Simulation summary

Within r²SCAN, BaPaOs2 [Fm-3m] is found to have a volume of 22.1 Å³ per atom.